DFT results

1. gas-phase abstraction Sc(MeCp)3 + CH3 → Sc(cyclo[C(CH2)CHCHCHCH])(MeCp)2 + CH4: ωB97M-V//ωB97X-D3(BJ) Eckart tunnelling factor κ at 100 °C for the highest TS 8.6, Eckart tunnelling factor κ at 200 °C for the highest TS 3.5, Eckart tunnelling factor κ at 300 °C for the highest TS 2.3, Eckart tunnelling factor κ at 400 °C for the highest TS 1.8
2. gas-phase ligand exchange Cu(dmap)2 + AlCl3 → Cu(dmap)Cl + Al(dmap)Cl2, dmap: 1-dimethylamino-2-propoxide: ωB97M-V//ωB97X-D3(BJ) Eckart tunnelling factor κ at 100 °C for the highest TS 1, Eckart tunnelling factor κ at 200 °C for the highest TS 1, Eckart tunnelling factor κ at 300 °C for the highest TS 1, Eckart tunnelling factor κ at 400 °C for the highest TS 1
3. gas-phase reaction Hf(CH3)2Cp2 + cyclo[OSiH2OSiH2OSiH2OSiH2] → Hf(OSiH2OSiH2OSiH2OSiH2(cyclo[CHCHCHCHCH]))(CH3)2Cp, second reactant: a molecular model of a siloxane ring of four Si; surface modeled: silica: ωB97M-V//ωB97X-D3(BJ) (remark: another of the model's groups binds in the highest saddle, which may lie too low) Eckart tunnelling factor κ at 100 °C for the highest TS 1, Eckart tunnelling factor κ at 200 °C for the highest TS 1, Eckart tunnelling factor κ at 300 °C for the highest TS 1, Eckart tunnelling factor κ at 400 °C for the highest TS 1
4. gas-phase abstraction Ru(EtCp)2 + F → Ru(cyclo[C(CHCH3)CHCHCHCH])(EtCp) + HF: ωB97M-V//ωB97X-D3(BJ) Eckart tunnelling factor κ at 100 °C for the highest TS 1, Eckart tunnelling factor κ at 200 °C for the highest TS 1, Eckart tunnelling factor κ at 300 °C for the highest TS 1, Eckart tunnelling factor κ at 400 °C for the highest TS 1
5. ZrCl4 + PH3 → Zr(PH2)Cl3 + HCl (gas-phase protonolysis): ωB97M-V//ωB97X-D3(BJ) Eckart tunnelling factor κ at 100 °C for the highest TS 1.2, Eckart tunnelling factor κ at 200 °C for the highest TS 1.1, Eckart tunnelling factor κ at 300 °C for the highest TS 1.1, Eckart tunnelling factor κ at 400 °C for the highest TS 1.1
6. VOCl3 + HI → VOCl2I + HCl (gas-phase protonolysis): ωB97M-V//ωB97X-D3(BJ) Eckart tunnelling factor κ at 100 °C for the highest TS 1.3, Eckart tunnelling factor κ at 200 °C for the highest TS 1.2, Eckart tunnelling factor κ at 300 °C for the highest TS 1.1, Eckart tunnelling factor κ at 400 °C for the highest TS 1.1
7. gas-phase ligand exchange TaH3Cp2 + AlCl3 → TaH2Cp2Cl + AlHCl2: ωB97M-V//ωB97X-D3(BJ) Eckart tunnelling factor κ at 100 °C for the highest TS 1, Eckart tunnelling factor κ at 200 °C for the highest TS 1, Eckart tunnelling factor κ at 300 °C for the highest TS 1, Eckart tunnelling factor κ at 400 °C for the highest TS 1
8. gas-phase silylation Rh(hfac)(CO)2 + SiH2Cl2 → Rh(SiHCl2)(CO)2 + Hhfac, Hhfac: hexafluoroacetylacetone (enol), hfac: hexafluoroacetylacetonate: ωB97M-V//ωB97X-D3(BJ) Eckart tunnelling factor κ at 100 °C for the highest TS 1, Eckart tunnelling factor κ at 200 °C for the highest TS 1, Eckart tunnelling factor κ at 300 °C for the highest TS 1, Eckart tunnelling factor κ at 400 °C for the highest TS 1